First-principles data

Compound	Symmetry	Case	Functional	Remark	Result
amorphous In-Ga-Zn oxide (In:Ga:Zn = 3:1:1)	-	O atom (bonded to 3 In; 3.61 Å from the defect) at an O vacancy holding two H (charge +2; as one H on metal and a hydroxyl; the missing O was bonded to 3 In and 1 Zn; nearest metals In at 2.1 Å, In at 2.2 Å, Zn at 2.7 Å, In at 2.7 Å and Zn at 2.9 Å)	LAK on r²SCAN geometries	such values missed their lab check; a learned potential made the glass	¹⁷O quadrupole coupling constant (C_Q) 5.23 MHz
hydroxylated (0001) slab of hexagonal La₂O₃ (OH coverage: 10.0 nm⁻²)	-	surface O atom (bonded to H and 2 La, and to Ti of the adsorbate; 0.1 Å above the adsorbate-free surface's top heavy atom) beside the adsorbed product of the step O-Ti(NMe2)3* + H2O → O-Ti(NMe2)2(OH)* + HNMe2 (earlier: Ti(NMe2)4 binds at O-H and loses NMe2 as HNMe2), 0.83 nm⁻² coverage	r²SCAN ΔSCF on r²SCAN+rVV10 geometries	its lab check passed, but had no case like this; one of several forms of this termination; the surface is metastable, as it has a lower form; the substrate's O line converged slowly; the product may have lower forms	O 1s CLS in the initial-state approximation, relative to the substrate peak 1.37 eV
SiHCl₃* → SiCl₃* + H* step on Co/Si-terminated CoSi(100) carrying 0.6 preadsorbed 1,4-diisopropyl-1,4-diazabutadiene (iPr-dad) ligands per nm²	-	1.56 nm² cell, iPr-dad: 1,4-diisopropyl-1,4-diazabutadiene	RPBE//rev-vdW-DF2	-	ETS − EIS, with the adsorbed reactant as initial state 0.27 eV; transition-state energy relative to the gas-phase reactant -0.32 eV
near-interface oxygen vacancy in the a-HfO₂/a-SiO₂ stack with 2 La substituted for 2 Hf next to the vacancy	-	2.7 Å deep in a-HfO₂, measured from interface 1	HSE06	one site in one model	net spin magnetic moment in charge state -2 0.00 μ_B
F_O defect in a-In-Zn-O (In/Zn = 5/1)	-	-	HSE06 (relaxed in HSE06)	a learned potential made the glass; not checked against measurements; the sites that gave a value needn't be typical; some of the neutral vacancies are shallow in r2SCAN, and may ionise in a larger cell	standard deviation over sites of the Fermi level, counted upwards from the conduction band minimum, at which the ion takes two electrons and parts into a neutral O vacancy and a distant ion (charge +1) 0.40 eV
amorphous SiO₂ surface with 4.1 OH groups per nm²	-	band of the Si-O stretch of O bonded to Hf and Si (mixed with the symmetric Hf-O stretch of O bonded to Hf and Si; motion of the slab's own bonds; the higher in wavenumber of 2 such; one mode per cell) at the reacting site before the step (O)2HfCl2* + H2O → (O)2HfCl(OH)* + HCl (earlier: HfCl4 binds at O-H and loses Cl as HCl, then the grafted group loses Cl as HCl to another O-H), lateral cell size 1.5 nm²	HSE06-D3(BJ)	not checked against measurements; one small patch, and a learned potential made the glass	IR intensity per cell from the dynamic dipole normal to the surface 400 km/mol
PtF₄ adsorbed on the Pt(111) surface	-	-	optB88-vdW//rev-vdW-DF2	the same calculation in rev-vdW-DF2 missed its lab check on binding energies	harmonic-oscillator adsorption free energy at 10 Pa, 200 °C -1.57 eV; harmonic-oscillator adsorption free energy at 10 Pa, 300 °C -1.31 eV; harmonic-oscillator adsorption free energy at 10 Pa, 400 °C -1.05 eV
amorphous Ga-Zn-O with Ga:Zn = 2:1	-	O atom (bonded to 1 Ga and 2 Zn; to 1 Ga and 3 Zn without the defect; 2.80 Å from the defect) at an O vacancy holding one H (charge -1; as H on metal; the missing O was bonded to 2 Ga and 1 Zn; nearest metals Zn at 1.8 Å, Ga at 1.8 Å, Ga at 2.4 Å, Ga at 3.0 Å and Ga at 3.2 Å)	LAK on r²SCAN geometries	such values missed their lab check; a learned potential made the glass; it may ionize in a larger cell; metals trap two of the electrons	¹⁷O quadrupole coupling constant (C_Q) 3.85 MHz
monoclinic ZrO₂	-	complex formed by O-site N and Zr-site Sc (N(O)–Sc(Zr)), charge -1, spin 1/2, on the O site with 4 Zr at a mean 2.21 Å, about C1 symmetry, nucleus: Sc with 6 O at 2.03 to 2.26 Å and 1 N at 2.56 Å, part of the defect, 2.56 Å from the atom with the most spin	DD-PBE0 on HSE06 geometries	this charge is never the stable one	Voronoi atomic spin population ρ 0.022 electrons
cubic RhSi	P2₁3	cleavage along the (110) plane, B20-type structure, d = 0.44 Å across the cleaved interlayer, both faces ending in Si	r²SCAN	-	energy per unit area to pull the two half-crystals rigidly apart by 1.05 Å 2.478 J/m2; energy per unit area to pull the two half-crystals rigidly apart by 1.4 Å 2.966 J/m2; energy per unit area to pull the two half-crystals rigidly apart by 1.9 Å 3.278 J/m2; energy per unit area to pull the two half-crystals rigidly apart by 2.6 Å 3.469 J/m2; energy per unit area to pull the two half-crystals rigidly apart by 3.6 Å 3.590 J/m2; ideal work of separation (rigid, fully separated) 3.650 J/m2
ferroelectric orthorhombic HfO₂	-	Hf-site Sr (Sr(Hf)), overall spin moment 2 μB when the defect charge is +2, 1 μB when it is +1, metastable arrangement when it is +1	r²SCAN	the same atoms are lower as another defect; one charge would lose its carrier to a band; such energies were too low in their lab check	vertical PL energy, conduction band electron captured by the defect at q = +2 3.96 eV; E_abs for hole photoemission to the valence band from q = +2 (vertical) 0.98 eV
gaseous TiCpBr	-	name: bromo(cyclopentadienyl)titanium	binary-encounter-Bethe (BEB) theory on G0W0 levels//ωB97X-D3(BJ)	not checked against measurements	electron-impact total ionization cross section (TICS) at 8 eV 0.0886 Å²; electron-impact total ionization cross section (TICS) at 10 eV 0.485 Å²; electron-impact total ionization cross section (TICS) at 12 eV 2.11 Å²; electron-impact total ionization cross section (TICS) at 15 eV 4.82 Å²; electron-impact total ionization cross section (TICS) at 20 eV 9.24 Å²; electron-impact total ionization cross section (TICS) at 30 eV 15.2 Å²
HfF4(100) with one added HfF4 unit	-	reaction Hf* + F* + CH3OH(g) → Hf(OCH3)* + HF(g) at the added Hf atom (originally bonded to 6 F), 1.52 nm² cell	r²SCAN+rVV10	not checked against measurements	reaction energy of the ligand uptake step -0.03 eV
H-terminated Si(100)-(2×1) with one H per dimer atom	-	reaction Si-H* + Sb(OEt)3 → Si-Sb(OEt)2* + EtOH (ligand exchange on a hydrogen-ended surface), 1.18 nm² slab cell	ωB97M-V//r²SCAN+rVV10	not checked against measurements	adsorption energy prior to reaction, negative for binding -0.73 eV; E_rxn (separated products vs. separated reactants) -0.34 eV; reaction energy from separated reactants to adsorbed products, before desorption 0.20 eV
(0001)-oriented β-Si₃N₄ with 6.0 OH and 6.0 NH surface species per nm²	-	band of the bend of OH bonded to Si (mixed with the antisymmetric Si-N stretch of NH bonded to two Si; Si-O stretch of OH bonded to Si; the higher in wavenumber of 2 such; one mode per cell) at the reacting site after the step O-H* + HfCl4 → O-HfCl3* + HCl, lateral cell size 1.5 nm²	r²SCAN+rVV10	such values missed their lab check in r2SCAN+rVV10; the product may have lower forms	harmonic vibrational wavenumber ν̃ 970 cm^-1
lone ruthenium atom on a free-standing one-layer 1T-SnS₂ membrane with one missing S atom in the top face	-	binding site reached from above the sheet	r²SCAN+rVV10	-	shortest Ru–S distance d_min 2.28 Å